Compound, Space group, Case, Theory, Remark, V/N [Å³/atom]
orthorhombic WS2F2, "Cmcm, no. 63", -, r²SCAN+rVV10, doubtful: two programs disagree under rev-vdW-DF2, 20
trigonal In3PAsSb, "P3m1, no. 156", -, PBEsol+D3(BJ), -, 28
VSn2PtSe8, P3m1, -1.6% uniaxial strain along [0001], rVV10, -, 24
tetragonal Co2NiGe2, "P4/mbm, no. 127", at a pressure of 10 GPa, DFT (PBEsol), -, 11